Calculated properties

According to r2SCAN+rVV10, Li/Si co-doped zinc-blende AlN (12.5% Li and 25% Si, as fractions of cation sites) (zero stress, one Al30Si12Li6N48 special quasirandom structure (SQS)) has an effective CN of Al of 3.8, an average bond length of Al of 1.875 Å, an effective CN of Li of 3.7, an average bond length of Li of 1.983 Å, an effective CN of Si of 3.9 and an average bond length of Si of 1.763 Å.
At the hybrid DFT (HSE06) level, an arsenic-on-nitrogen substitution next to a calcium-on-gallium substitution (As_N–Ca_Ga) in wurtzite GaN (space group No. 186) (energetically preferred configuration in each charge state) (remark: not checked against measurements) shows an algebraically smallest eigenvalue of P_ij, the elastic dipole tensor, in the +1 charge state with E_F at the valence-band edge (positive if the crystal expands) of 21.4 eV, a second-largest principal value of the elastic dipole tensor P_ij at q = +1 with the Fermi level at the valence band edge (positive sign for expansion) of 34.8 eV and an elastic dipole tensor, max. principal value (q = +1, E_F at VBM, > 0 for expansion) of 41.4 eV.
According to DFT (r2SCAN), an H atom (neighbours Ga at 1.66 Å (which has 3 O), In at 2.17 Å (3 O), In at 2.34 Å (5 O); nearest O at 2.54 and 2.73 Å) at an O vacancy holding one H (charge 0; as H on metal; the missing O was bonded to 2 In, 1 Ga and 1 Zn; nearest metals Ga at 1.8 Å, In at 2.0 Å, In at 2.5 Å, Zn at 2.6 Å and In at 3.2 Å) in amorphous InGaZnO4 of low density (5.53 g/cm³) (remark: a learned potential made the glass; this form is never the stable one in HSE06) has a s contribution to the local spin moment in the PAW sphere of 0.025 electrons.
According to PBEsol on rescaled r2SCAN geometries, one Ar atom captured by the N monovacancy in trigonal Ta2N (space group No. 162) (minimum-energy site among the crystallographically distinct N positions) (remark: not checked against measurements; the lowest interstitial has a host atom off its site, which may take a high barrier to reach; in the undisturbed crystal it would dissolve less, bind to vacancies more strongly and perhaps move faster) has a log10 of the vacancy concentration per host atom required to trap 50% of the Ar at 100 °C of -17.1, a log10 of the vacancy concentration per host atom required to trap 50% of the Ar at 400 °C of -9.8 and a log10 of the vacancy concentration per host atom required to trap 50% of the Ar at 800 °C of -6.4.
At the r2SCAN + harmonic transition-state theory level, a regular C-O bond near the interface of SiO2 on 4H-SiC(1-100) (0.4 Å into the amorphous SiO2 from interface 1, total charge 0, reaction: C-O + H2O → C-OH + H-O) (remark: one path at one site in one model; may include a change elsewhere in the stack; the reactants have a lower arrangement; only H's modes are counted, with one too many at the saddle; no tunnelling; not checked against measurements) shows a hydrogen/deuterium rate ratio of the forward reaction at 125 °C of 1.4 and a hydrogen/deuterium rate ratio of the forward reaction at 400 °C of 1.2.
At the DD-r2SCAN level, a bismuth-on-silicon substitution (Bi_Si) in sinoite (Si2N2O) (μ_tot(q = -1) = 0 μB, μ_tot(q = -2) = 1 μB) (remark: it has rearranged away from the named sites; one charge is never the lowest (negative U)) shows a ΔQ (-1/-2) of 6.61 amu^½ Å and a largest shift in atomic position between the relaxed -1 and -2 charge states of 0.42 Å.
At the LAK on r2SCAN geometries level, an O atom (bonded to 2 In and 1 Ga; 3.69 Å from the defect) at an O vacancy (charge +2; the missing O was bonded to 2 In and 1 Ga; nearest metals In at 2.0 Å, Ga at 2.1 Å, In at 2.7 Å, Zn at 3.1 Å and Ga at 3.1 Å) in amorphous In-Ga-Zn-O (In:Ga:Zn = 4:1:1) (remark: such values missed their lab check; a learned potential made the glass) shows a ¹⁷O NMR quadrupolar coupling parameter C_Q of 4.37 MHz.
At the ωB97M-V/C-PCM//B3LYP-D4 level, germanium-silicon bond oxidation by an aqueous etchant of H2O2 plus HCl in the GeH(SiH3)(OH)-SiH3 cluster used to model SiGe (3 extra waters included explicitly, relative to the preassociated etchant at 1 M, multistep oxidation path) (remark: this method missed its lab check; ωB97M-V's barriers for Ge and SiGe are far above those from measured etch rates) shows a largest free energy barrier at 25 °C measured from the reactants or any preceding minimum of 87.2 kJ/mol and a common logarithm of the transition-state theory (TST) rate per bond per second with 1 molar pre-associated etchant at 25 °C of -2.5.
According to DFT (r2SCAN), a Zn atom (bonded to 4 O; 3.04 Å from the defect) at an O vacancy holding one H (charge +1; as H on metal; the missing O was bonded to 2 In and 1 Ga; nearest metals In at 2.1 Å, In at 2.3 Å, Ga at 2.7 Å, Zn at 3.0 Å and Ga at 3.2 Å) in amorphous In-Ga-Zn oxide (In:Ga:Zn = 2:1:3) (remark: not checked against measurements; a learned potential made the glass; includes a lasting rearrangement of the glass; without the cell's charged background, about 0.2 eV higher per unit of positive charge; with the core hole its sign may differ) has an initial-state ΔBE(Zn 1s) vs. the Zn mean in the defect-free film of 0.32 eV and an initial-state Zn 1s core-level shift (CLS) from the same atom's binding energy in the pristine structure of 0.04 eV.
According to PBEsol on r2SCAN geometries, an Zr atom occupying an Ru site in amorphous Ru80P20 (sample mean, one value per site) (remark: the same calculation in r2SCAN missed its lab check; a learned potential made the glass; other atoms move most in some hops; some hops end in hardly any well; only 2 sites gave a value; sites were chosen for an easy hop of the host's atom) has a vacancy-hop activation energy relative to Ru self-diffusion (migration barrier difference minus binding energy) of -1.09 eV.
At the HSE06 on r2SCAN geometries level, an In atom (bonded to 5 O at 2.07 to 2.20 Å) in indium zinc oxide (amorphous, 5 In per 1 Zn) (melt-quench model no. 6, without defects) (remark: such values missed their lab check, which had only other elements; a learned potential made the glass) shows a nuclear quadrupole interaction constant C_Q(¹¹⁵In) of -150 MHz.
At the rev-vdW-DF2 level, SiF3 adsorbed on Si-terminated IrSi(011) (b < a < c) precovered with 15.3 Si nm⁻² (surface cell area 1.57 nm²) (remark: this method missed its lab check on clean surfaces; the surface itself rearranges; the layer is metastable) shows a formation energy relative to HF(g), SiH4(g) and H2(g) of -4.83 eV and a ΔΔE_ads vs. clean surface (positive = weaker binding) of 0.24 eV.